DFT results

Calculations on Ba3CaAg4Se2Te2F4 (space group I4mm) (+1.6% biaxial strain in the (001) plane) with SCAN+rVV10 yield a theoretical Eg^dir of 1.441 eV.